Relaxed structures from a DFT study of these cases:
- C on O's site with added H near the interface of amorphous Al2O3 on amorphous InGaZnO4
- C on O's site near the interface of amorphous Al2O3 on amorphous InGaZnO4

They can include metastable forms and reference structures, such as a clean host or a free molecule. Learned potentials proposed many of the starting structures, and made any amorphous part.

A periodic cell (Al52CGa20HIn20O157Zn20, net moment 1 μB), relaxed in r2SCAN:
271
Lattice="11 0 0 0 11 0 0 0 25.6374" pbc="T T T"
O 7.572 9.416 0.243
O 0.291 9.9 0.229
Ga 8.22 3.642 0.359
In 2.516 3.889 0.443
Zn 6.897 0.196 0.59
Zn 3.506 0.487 0.629
O 5.702 7.117 0.691
In 9.445 9.026 1.025
Ga 5.647 5.207 1.077
O 8.983 5.199 1.1
In 10.93 6.104 1.071
In 3.532 7.428 1.067
O 1.365 7.686 1.083
O 5.866 3.056 1.21
O 3.8 5.312 1.274
O 3.388 9.7 1.433
O 3.038 2.162 1.551
O 0.354 0.978 1.727
O 8.946 2.56 1.7
Zn 10.848 2.889 1.67
Zn 1.519 9.616 1.823
O 0.883 4.453 2.147
O 5.842 0.115 2.309
O 9.738 7.434 2.469
O 8.901 10.445 2.523
Ga 5.692 1.948 2.632
O 6.403 5.363 2.823
Zn 8.545 5.67 2.978
Ga 10.46 0.238 3.127
O 4.292 7.66 3.073
Ga 2.758 1.988 3.346
In 4.287 9.808 3.351
O 0.478 9.67 3.482
Zn 8.659 2.643 3.603
O 2.724 0.213 3.739
O 1.297 6.798 3.68
O 4.481 2.584 3.87
Ga 1.45 4.938 3.856
Ga 10.853 7.908 3.879
O 7.001 1.731 4.002
Zn 5.036 4.49 4.042
In 6.119 7.158 4.037
In 7.462 10.639 4.035
O 9.341 4.285 4.315
O 1.645 3.019 4.366
O 10.084 1.396 4.501
O 3.274 5.184 4.532
Zn 3.032 7.161 4.551
O 5.989 9.268 4.566
O 8.028 6.79 4.796
Zn 1.712 10.147 5.046
H 4.299 0.4 5.263
O 3.228 8.949 5.269
Zn 10.89 3.176 5.452
O 6.261 4.005 5.486
Ga 5.975 2.167 5.707
O 0.804 4.983 5.733
O 10.663 8.119 5.652
O 8.573 10.126 5.735
In 8.222 4.944 5.944
O 5.217 6.671 5.93
C 4.451 0.857 6.241
In 2.672 4.083 6.25
In 9.766 0.647 6.567
O 7.477 1.506 6.599
In 8.762 8.181 6.564
In 4.9 8.602 6.576
Zn 0.273 6.542 6.726
O 0.863 10.78 6.692
Zn 2.566 1.098 6.967
O 9.892 2.736 7.106
O 4.911 10.741 7.125
O 1.563 2.67 7.231
Zn 5.645 5.329 7.332
O 9.386 6.243 7.294
O 4.21 4.008 7.584
O 1.635 7.596 7.579
O 6.966 8.706 7.63
O 7.401 4.499 7.827
Ga 0.851 9.261 7.818
In 6.937 10.86 7.848
O 10.128 8.889 8.427
O 8.832 0.397 8.518
In 8.103 2.601 8.459
O 4.324 8.478 8.628
Ga 4.463 2.635 8.759
In 0.267 3.131 8.813
O 6.117 1.894 8.858
O 3.397 1.1 8.994
Zn 8.562 5.579 8.987
Ga 4.056 10.298 8.977
O 5.772 6.135 9.195
O 2.105 9.787 9.187
Zn 2.406 7.614 9.335
O 9.438 3.909 9.64
In 6.302 8.143 9.616
O 0.174 1.254 9.709
O 5.83 10.341 9.787
O 1.659 4.102 10.009
Ga 9.981 7.986 10.043
Zn 1.832 0.449 10.137
O 8.271 7.136 10.177
O 4.395 3.543 10.403
Ga 4.701 5.369 10.442
O 0.476 7.025 10.389
In 9.586 0.263 10.522
Zn 6.223 1.177 10.673
O 8.072 1.702 10.699
O 3.271 6.6 10.689
Ga 2.728 3.178 11.239
O 9.784 9.371 11.313
In 1.121 5.502 11.627
O 2.259 1.484 11.705
In 9.194 3.118 11.669
O 3.364 9.424 11.856
Zn 7.533 6.402 11.967
Ga 4.217 7.604 11.995
O 5.886 8.533 12.004
O 5.445 5.986 12.059
O 5.222 1.239 12.271
O 0.013 3.709 12.275
O 8.118 4.678 12.454
Zn 4.956 10.364 12.467
O 10.13 1.047 12.613
O 2.777 4.43 12.553
Ga 0.949 1.293 12.976
Ga 9.801 8.938 13.111
O 8.294 7.792 13.245
Ga 2.259 9.13 13.323
Zn 4.344 4.952 13.455
O 3.243 7.37 13.509
O 0.538 8.3 13.467
Ga 5.938 2.063 13.707
O 0.471 5.679 13.666
O 7.79 2.229 13.779
Ga 6.678 8.474 13.798
O 1.515 10.784 13.876
O 5.861 3.872 14.012
Al 0.062 4.029 14.083
Al 7.739 4.108 14.078
O 6.241 10.227 14.095
O 0.921 2.487 14.328
O 9.487 9.977 14.589
In 9.307 1.097 14.747
Al 0.61 7.019 14.706
O 9.425 3.829 14.846
O 7.452 5.613 15.065
O 3.095 9.26 15.102
O 5.709 7.633 15.234
Al 3.631 7.536 15.325
O 5.321 1.482 15.394
O 4.113 5.721 15.357
Al 1.924 10.474 15.615
O 10.186 7.287 15.684
Al 6.179 10.96 15.696
O 3.06 3.414 15.805
Al 5.812 5.72 15.839
O 1.967 6.794 15.756
O 0.668 4.281 16.043
Al 1.392 2.53 16.068
Al 2.446 5.063 16.077
Al 8.617 6.532 16.084
Al 9.797 9.035 16.095
O 7.831 0.325 16.222
O 2.246 1.017 16.297
O 8.144 8.295 16.345
Al 4.58 2.785 16.414
O 0.458 9.707 16.354
O 10.513 1.886 16.463
Al 9.79 3.583 16.66
O 5.723 4.128 16.783
O 5.507 9.777 16.807
Al 6.482 8.244 16.939
O 8.053 2.825 17.233
O 8.912 5.16 17.202
O 3.946 7.68 17.294
O 6.643 6.415 17.373
Al 7.261 4.337 17.625
O 2.715 10.187 17.706
Al 7.884 1.169 17.771
O 2.505 5.214 17.85
Al 4.166 9.326 17.85
O 4.274 1.961 17.929
O 1.521 2.593 18.044
Al 2.619 1.069 18.136
Al 0.977 9.601 18.059
Al 2.71 6.884 18.322
O 10.305 3.525 18.481
O 1.352 7.965 18.545
O 10.154 9.109 18.509
O 6.466 0.551 18.637
Al 10.865 1.798 18.628
Al 1.137 4.312 18.637
O 6.722 8.513 18.718
O 0.844 0.214 18.815
O 9.302 0.827 18.754
O 0.104 5.76 18.875
Al 9.44 5.061 19.194
Al 7.185 6.8 19.153
O 7.449 4.753 19.332
O 8.925 6.852 19.319
Al 10.678 7.452 19.255
Al 5.099 1.53 19.465
O 4.528 9.351 19.631
Al 9.455 10.306 19.636
Al 6.358 9.98 19.786
O 3.312 0.905 19.882
O 3.435 6.738 19.932
O 1.851 4.239 20.339
O 0.42 1.917 20.427
O 5.975 2.806 20.447
O 5.931 6.392 20.351
O 7.972 10.18 20.501
Al 0.952 0.197 20.697
Al 4.821 7.765 20.73
Al 6.138 4.625 20.788
O 2.054 9.754 20.835
O 5.542 0.358 20.866
O 9.747 4.711 20.918
Al 3.733 10.485 20.927
Al 2.931 5.469 21.047
O 0.092 7.479 20.986
O 10.428 10.352 21.061
Al 1.273 2.987 21.467
O 6.175 8.781 21.45
O 4.36 4.568 21.623
Al 6.58 1.649 21.809
Al 0.033 5.776 21.789
Al 1.653 8.165 21.763
O 3.598 8.204 22.006
O 1.796 6.261 22.143
Al 7.574 9.602 22.122
O 8.255 2.311 22.219
O 7.174 4.83 22.305
Al 8.864 4.171 22.372
O 0.977 0.477 22.502
O 2.677 2.455 22.482
O 0.376 3.935 22.621
O 3.84 10.908 22.743
Al 4.134 3.36 22.907
Al 10.595 10.231 22.853
O 6.958 0.075 22.994
O 9.037 9.048 22.97
O 5.6 2.389 23.116
O 9.767 5.915 23.072
Al 2.447 0.851 23.281
O 0.763 8.865 23.254
O 5.016 6.378 23.626
Al 4.138 7.849 23.628
Al 6.567 5.695 23.737
Al 9.247 7.434 23.738
Al 5.324 10.764 23.715
Al 8.694 1.703 23.843
O 9.979 0.503 24.165
O 9.258 3.515 24.196
O 7.568 7.103 24.217
O 5.359 9.064 24.244
Al 0.037 3.91 24.316
O 4.042 3.432 24.675
O 2.81 7.98 24.73
O 2.102 0.555 24.935
Al 5.681 2.586 25.022
Al 1.049 8.381 24.985
O 6.639 4.521 25.122
O 0.984 5.12 25.149
O 5.168 0.754 25.193
O 7.489 1.888 25.153
O 10.262 7.642 25.178
Al 6.541 8.16 25.226
O 0.49 2.572 25.367
Al 0.408 0.737 25.507

A periodic cell (Al52CGa20HIn20O157Zn20, charge +3), relaxed in r2SCAN:
271
Lattice="11 0 0 0 11 0 0 0 25.6374" pbc="T T T"
O 0.359 10.156 0.119
Ga 8.382 3.734 0.159
O 7.492 9.573 0.256
In 2.53 3.818 0.429
O 5.67 7.19 0.707
Zn 3.619 0.588 0.778
Zn 6.995 0.389 0.942
O 9.167 5.331 0.901
In 9.405 9.28 0.946
Ga 5.684 5.24 1.072
In 0.124 6.16 1.106
In 3.59 7.577 1.094
O 1.434 7.882 1.13
O 5.796 3.217 1.248
O 3.791 5.308 1.33
Zn 10.875 2.718 1.359
O 8.993 2.688 1.608
O 3.374 9.84 1.729
O 3.152 2.223 1.811
Zn 1.412 9.839 1.806
O 0.91 4.278 1.987
O 0.587 0.996 2.175
Zn 8.254 6.153 2.363
O 8.712 10.794 2.353
O 9.062 7.897 2.558
O 5.928 0.597 2.736
O 6.494 5.587 2.758
Ga 5.758 2.483 2.892
Ga 10.271 0.234 3.219
Ga 2.018 1.747 3.157
O 3.977 7.242 3.202
Zn 3.697 5.144 3.283
O 0.418 6.635 3.278
Zn 8.991 2.907 3.505
O 0.234 9.613 3.473
In 4.104 9.897 3.672
Ga 0.655 4.723 3.798
O 4.666 3.584 4.04
Ga 10.257 7.988 3.956
O 7.176 2.756 4.086
Zn 2.159 7.256 4.114
In 7.343 10.589 4.08
O 2.663 0.356 4.229
O 1.16 2.938 4.247
O 9.846 4.462 4.305
In 5.922 7.008 4.276
O 5.876 9.139 4.343
O 9.861 1.321 4.607
O 2.255 5.382 4.607
H 3.212 2.323 4.688
C 3.953 2.987 5.103
O 2.799 8.791 5.084
Zn 1.375 10.113 5.077
O 7.785 6.675 5.194
O 8.832 9.679 5.263
O 10.557 7.67 5.719
Zn 0.273 2.377 5.814
Ga 6.573 2.467 5.789
O 4.764 2.1 5.862
O 7.192 0.725 5.992
In 8.757 4.949 5.957
O 4.879 6.551 6.09
In 2.689 4.183 6.424
In 9.458 0.325 6.505
In 8.645 8.043 6.677
O 0.48 10.594 6.664
In 3.86 8.188 6.844
Zn 3.165 0.92 6.883
O 7.142 3.891 6.86
O 9.737 2.572 7.038
O 1.795 2.227 7.061
O 0.809 4.722 7.148
Zn 0.28 6.517 7.102
O 4.277 10.323 7.196
Zn 5.688 5.329 7.348
O 9.224 6.133 7.602
O 1.811 7.739 7.621
In 6.452 10.735 7.737
O 6.997 8.7 7.77
Ga 0.817 9.329 7.948
O 4.173 4.262 7.977
O 8.51 0.258 8.379
In 8.193 2.451 8.535
O 10.158 8.735 8.476
O 6.15 1.84 8.556
In 0.317 3.289 8.645
Ga 4.51 2.681 8.796
O 3.509 1.128 9.015
O 4.275 8.246 8.959
Zn 8.315 5.539 9.245
O 6.226 5.872 9.207
Ga 3.901 10.137 9.168
O 1.999 9.892 9.286
O 10.973 1.352 9.454
Zn 2.324 7.467 9.534
O 9.296 3.902 9.591
In 6.37 8.125 9.696
O 5.708 10.339 9.777
Zn 1.721 0.771 9.86
O 1.748 3.919 10.043
Ga 10.033 7.893 10.123
O 8.312 7.171 10.337
In 9.559 0.188 10.39
Ga 4.89 5.249 10.4
O 0.551 6.897 10.374
O 4.613 3.408 10.531
Zn 6.171 1.131 10.577
O 8.025 1.637 10.601
O 3.391 6.371 10.688
Ga 2.884 3.068 11.288
O 9.887 9.358 11.271
O 2.237 1.403 11.616
In 1.175 5.316 11.643
In 9.183 2.975 11.703
O 3.422 9.319 11.77
O 5.556 5.937 12.029
Ga 4.288 7.505 11.958
O 5.949 8.493 11.957
Zn 7.62 6.382 12.11
O 5.241 1.182 12.225
O 0.012 3.602 12.284
O 10.134 0.971 12.413
O 8.202 4.63 12.451
Zn 4.965 10.311 12.454
O 2.82 4.289 12.627
Ga 0.928 1.228 12.889
Ga 9.868 8.992 13.086
O 8.36 7.84 13.267
Ga 2.303 9.084 13.26
O 0.574 8.256 13.402
Zn 4.403 4.914 13.451
O 3.304 7.326 13.467
Ga 5.993 2.01 13.647
O 0.451 5.609 13.625
O 7.861 2.178 13.669
Ga 6.729 8.482 13.803
O 1.537 10.734 13.801
O 5.921 3.817 13.976
Al 0.046 3.96 14.102
Al 7.768 4.076 14.072
O 6.258 10.222 14.073
O 0.741 2.307 14.352
Al 0.626 6.97 14.64
O 9.559 10.036 14.555
In 9.377 1.152 14.787
O 9.414 3.731 14.886
O 7.496 5.609 15.036
O 3.11 9.233 15.051
O 5.76 7.63 15.224
O 5.374 1.479 15.346
O 4.166 5.7 15.337
Al 3.658 7.513 15.297
O 10.218 7.277 15.63
Al 1.93 10.447 15.554
O 1.993 6.754 15.679
Al 6.222 10.962 15.683
O 3.073 3.378 15.756
Al 5.861 5.733 15.84
O 0.689 4.235 15.973
Al 2.471 5.035 16.035
Al 9.839 9.029 16.021
Al 1.399 2.488 16.064
Al 8.655 6.527 16.078
O 7.874 0.349 16.213
O 2.25 0.976 16.275
O 8.197 8.309 16.325
Al 4.625 2.786 16.361
O 0.479 9.695 16.351
O 10.543 1.879 16.58
Al 9.81 3.576 16.718
O 5.775 4.129 16.766
O 5.552 9.78 16.8
Al 6.54 8.259 16.934
O 8.967 5.163 17.204
O 8.098 2.828 17.283
O 3.97 7.679 17.259
O 6.711 6.423 17.365
Al 7.305 4.348 17.639
O 2.746 10.173 17.718
Al 7.94 1.162 17.785
O 2.5 5.221 17.803
Al 4.203 9.323 17.837
O 4.315 1.937 17.864
O 1.568 2.581 18.047
Al 2.665 1.048 18.111
Al 1.001 9.596 18.058
Al 2.751 6.878 18.301
O 6.518 0.546 18.647
Al 10.911 1.789 18.616
O 10.36 3.537 18.552
O 1.395 7.956 18.557
O 10.222 9.113 18.587
Al 1.208 4.3 18.675
O 6.789 8.525 18.714
O 9.34 0.834 18.806
O 0.889 0.21 18.852
O 0.179 5.733 19.062
Al 7.25 6.816 19.153
Al 9.487 5.054 19.3
O 8.986 6.843 19.343
Al 10.734 7.459 19.309
Al 5.125 1.532 19.404
O 7.495 4.758 19.353
O 4.582 9.363 19.628
Al 9.512 10.313 19.677
Al 6.426 9.985 19.782
O 3.398 0.897 19.858
O 3.517 6.74 19.893
O 2.038 4.203 20.297
O 5.936 2.85 20.407
O 5.991 6.424 20.353
O 0.526 1.913 20.518
O 8.031 10.156 20.546
Al 1.009 0.221 20.717
Al 4.858 7.781 20.712
Al 6.148 4.67 20.779
O 5.613 0.373 20.875
Al 3.837 10.505 20.945
Al 3.011 5.494 21.029
O 0.12 7.543 21.039
O 2.122 9.861 20.988
O 9.701 4.747 21.072
O 10.498 10.416 21.11
Al 1.426 3.031 21.46
O 6.192 8.794 21.465
Al 6.495 1.719 21.725
O 4.424 4.613 21.673
Al 0.105 5.808 21.836
Al 1.707 8.171 21.795
O 3.644 8.212 22.002
O 1.883 6.307 22.093
Al 7.603 9.541 22.14
O 8.177 2.216 22.186
Al 8.751 3.954 22.338
O 7.169 4.813 22.317
O 2.799 2.408 22.444
O 0.594 4.04 22.573
Al 10.548 10.096 22.835
O 3.992 10.896 22.782
O 0.98 0.465 22.889
Al 4.19 3.389 22.933
O 9.064 8.952 22.958
O 7.074 0.042 23.113
O 5.616 2.345 23.151
Al 2.639 0.853 23.299
O 10.163 6.007 23.332
O 0.786 8.834 23.284
Al 4.187 7.891 23.63
Al 8.351 1.291 23.733
Al 6.622 5.737 23.744
O 5.072 6.424 23.677
Al 9.358 7.424 23.869
Al 5.416 10.798 23.854
O 9.811 0.369 24.029
O 9.266 3.68 24.076
Al 0.013 4.188 24.192
O 7.645 7.119 24.298
O 5.404 9.084 24.259
O 4.095 3.459 24.706
Al 0.509 0.787 24.754
O 2.881 8.112 24.773
O 2.334 0.757 24.994
Al 1.105 8.51 25.022
O 0.439 2.569 25.13
Al 5.728 2.624 25.096
O 6.701 4.577 25.135
O 7.515 1.957 25.166
O 1.125 5.154 25.167
O 10.308 7.812 25.332
Al 6.576 8.216 25.257
O 5.271 0.78 25.35

A periodic cell (Al52CGa20HIn20O157Zn20, charge +3), relaxed in r2SCAN:
271
Lattice="11 0 0 0 11 0 0 0 25.6374" pbc="T T T"
Ga 8.272 3.696 0.336
O 7.593 9.43 0.291
O 0.311 9.895 0.271
Zn 6.945 0.231 0.483
In 2.582 3.884 0.484
Zn 3.562 0.473 0.584
O 5.705 7.178 0.726
In 9.464 8.997 1.022
Ga 5.708 5.279 1.101
In 10.949 6.093 1.123
In 3.562 7.423 1.081
O 1.387 7.67 1.133
O 5.952 3.133 1.23
O 9 5.226 1.195
O 3.851 5.315 1.345
O 3.402 9.744 1.495
O 3.204 2.124 1.617
O 9.046 2.536 1.602
Zn 10.935 2.87 1.633
O 0.53 0.981 1.763
Zn 1.54 9.569 1.823
O 5.938 0.155 2.245
O 0.952 4.413 2.183
O 9.071 10.422 2.535
Ga 5.747 1.963 2.577
O 9.775 7.48 2.581
O 6.419 5.5 2.883
Zn 8.509 5.753 3.041
Ga 10.606 0.233 3.121
O 4.294 7.692 3.137
In 4.467 9.82 3.283
Ga 2.914 1.895 3.387
Zn 8.711 2.699 3.45
O 0.641 9.7 3.591
O 1.285 6.738 3.746
O 7.125 1.713 3.942
O 4.627 2.586 3.929
Ga 1.531 4.886 3.86
Ga 10.944 7.952 3.948
In 7.587 10.62 3.934
Zn 5.085 4.528 3.978
O 3.125 0.216 4.115
O 9.39 4.282 4.284
In 6.065 7.21 4.293
O 10.103 1.399 4.447
O 1.71 2.85 4.378
O 6.137 9.296 4.409
O 3.3 5.072 4.533
Zn 3.042 7.113 4.487
O 7.996 6.691 4.935
Zn 1.888 10.15 5.165
Zn 10.853 3.178 5.273
O 6.42 4.03 5.41
Ga 6.155 2.206 5.552
O 3.114 8.735 5.568
O 0.914 4.825 5.745
O 10.75 8.046 5.78
O 8.579 10.079 5.773
In 8.354 4.76 6.036
O 5.018 6.544 6.017
In 2.698 3.703 6.142
C 4.757 0.89 6.267
H 3.675 1.101 6.287
In 9.778 0.74 6.462
In 8.745 7.968 6.524
O 7.518 1.491 6.632
Zn 0.348 6.343 6.728
O 0.719 10.645 6.675
O 9.913 2.851 6.999
O 5.099 10.898 6.962
O 4.424 3.467 7.226
Zn 5.634 5.068 7.195
In 3.795 7.675 7.237
O 9.5 6.038 7.319
O 1.743 2.497 7.484
O 6.995 8.467 7.564
Ga 0.564 9.024 7.645
In 7.306 10.534 7.583
O 1.672 7.437 7.732
O 7.351 4.45 7.919
Zn 1.587 0.682 8.15
O 9.884 8.668 8.334
O 9.027 0.407 8.43
In 8.009 2.493 8.537
Ga 4.396 2.536 8.802
In 0.222 3.222 8.77
O 5.086 6.23 8.803
O 4.207 8.757 8.938
Ga 4.603 10.507 8.92
O 6.029 1.791 8.98
Zn 8.629 5.47 9.024
O 3.436 0.869 9.095
O 1.443 9.721 9.241
In 6.24 7.997 9.464
O 0.442 1.284 9.648
O 6.304 10.244 9.584
O 9.396 3.802 9.662
Zn 1.822 7.862 9.752
O 1.517 4.249 10.004
Ga 9.7 7.996 10.047
O 8.056 7.023 10.129
O 4.145 3.618 10.247
Ga 4.326 5.453 10.306
In 9.823 0.296 10.443
O 0.152 6.993 10.447
O 8.18 1.611 10.624
Zn 2.165 10.955 10.63
Zn 6.397 0.994 10.738
O 3.006 6.749 10.73
Ga 2.531 3.215 11.197
O 9.621 9.403 11.253
In 0.969 5.531 11.681
O 2.249 1.519 11.753
In 9.144 3.045 11.756
O 5.343 6.059 11.779
O 3.118 9.639 11.824
Zn 7.404 6.383 11.998
Ga 4.136 7.64 11.955
O 5.682 8.668 12.05
O 5.245 1.225 12.207
O 10.974 3.706 12.304
O 8.119 4.706 12.427
O 10.156 1.046 12.531
O 2.75 4.518 12.452
Zn 4.787 10.424 12.633
Ga 0.927 1.333 13.026
Ga 9.697 8.985 13.074
O 8.161 7.864 13.152
Zn 4.289 4.93 13.434
O 0.438 8.325 13.427
Ga 2.146 9.175 13.385
O 3.188 7.494 13.474
Ga 5.928 2.085 13.662
O 7.795 2.253 13.683
O 0.375 5.714 13.68
Ga 6.589 8.561 13.801
O 5.848 3.908 13.888
O 1.445 10.829 13.94
Al 0.01 4.061 14.131
Al 7.71 4.168 14.061
O 6.166 10.312 14.128
O 0.901 2.539 14.345
O 9.428 10.031 14.549
Al 0.526 7.063 14.71
In 9.268 1.144 14.788
O 9.364 3.832 14.851
O 7.405 5.684 15.021
O 3.07 9.327 15.096
O 5.654 7.707 15.232
O 4.087 5.781 15.284
Al 3.6 7.599 15.318
O 5.307 1.571 15.365
Al 6.134 0.041 15.737
O 1.929 6.85 15.7
O 10.109 7.34 15.678
Al 1.911 10.526 15.689
O 3.033 3.487 15.788
Al 5.778 5.807 15.833
O 0.625 4.336 16.024
Al 1.367 2.588 16.087
Al 2.403 5.128 16.063
Al 8.532 6.596 16.118
Al 9.748 9.095 16.068
O 7.8 0.383 16.23
O 2.247 1.092 16.304
O 8.091 8.386 16.322
Al 4.548 2.853 16.411
O 0.405 9.759 16.36
O 10.483 1.93 16.454
Al 9.743 3.617 16.68
O 5.703 4.203 16.74
O 5.458 9.844 16.825
Al 6.449 8.327 16.955
O 8.017 2.862 17.242
O 8.871 5.195 17.185
O 6.653 6.491 17.342
O 3.913 7.723 17.285
Al 7.229 4.375 17.626
O 2.668 10.227 17.666
Al 7.871 1.211 17.797
O 2.475 5.274 17.831
O 4.269 2.027 17.928
Al 4.121 9.37 17.865
O 1.496 2.651 18.049
Al 2.605 1.132 18.145
Al 0.925 9.645 18.073
Al 2.691 6.93 18.341
O 10.277 3.568 18.487
O 1.336 8.013 18.549
O 10.139 9.155 18.543
O 6.447 0.593 18.641
Al 10.851 1.85 18.671
Al 1.125 4.367 18.653
O 6.697 8.564 18.728
O 0.836 0.265 18.831
O 9.292 0.876 18.773
O 0.086 5.805 18.878
Al 9.421 5.107 19.201
Al 7.171 6.853 19.16
O 7.424 4.812 19.325
O 8.911 6.897 19.314
Al 10.664 7.497 19.268
Al 5.095 1.586 19.47
O 4.505 9.399 19.64
Al 9.444 10.353 19.659
Al 6.342 10.032 19.799
O 3.312 0.953 19.872
O 3.424 6.783 19.943
O 1.856 4.287 20.345
O 5.923 6.445 20.366
O 0.422 1.962 20.451
O 5.982 2.858 20.455
O 7.959 10.219 20.51
Al 0.941 0.236 20.717
Al 4.809 7.814 20.743
Al 6.138 4.677 20.8
O 5.54 0.414 20.878
O 9.749 4.758 20.922
O 2.051 9.8 20.856
Al 3.728 10.541 20.926
O 0.088 7.521 20.998
Al 2.932 5.516 21.066
O 10.416 10.398 21.086
Al 1.286 3.034 21.477
O 6.156 8.837 21.473
O 4.363 4.622 21.651
Al 6.599 1.705 21.811
Al 0.032 5.821 21.792
Al 1.653 8.2 21.771
O 3.588 8.224 22.032
Al 7.58 9.636 22.13
O 8.281 2.367 22.244
O 1.789 6.298 22.163
O 7.187 4.876 22.315
Al 8.884 4.222 22.383
O 0.973 0.511 22.529
O 2.683 2.497 22.508
O 0.379 3.97 22.634
O 3.846 10.945 22.741
Al 4.144 3.403 22.921
Al 10.6 10.255 22.869
O 6.982 0.119 23.003
O 9.04 9.083 22.996
O 5.621 2.446 23.123
O 9.77 5.943 23.085
Al 2.455 0.88 23.282
O 0.763 8.883 23.282
Al 4.144 7.894 23.648
Al 6.585 5.745 23.741
O 5.031 6.429 23.692
Al 9.261 7.464 23.748
Al 5.338 10.805 23.687
Al 8.73 1.736 23.851
O 10.002 0.524 24.214
O 9.309 3.544 24.247
O 7.587 7.143 24.247
Al 0.096 3.919 24.333
O 5.364 9.118 24.269
O 4.074 3.464 24.704
O 2.827 8.014 24.779
O 2.141 0.533 24.938
Al 5.723 2.637 25.012
Al 1.062 8.38 24.995
O 7.507 1.934 25.144
O 6.685 4.585 25.142
O 5.201 0.799 25.177
O 1.017 5.119 25.215
O 10.283 7.629 25.211
Al 6.545 8.199 25.233
O 0.586 2.57 25.373
Al 0.456 0.727 25.504
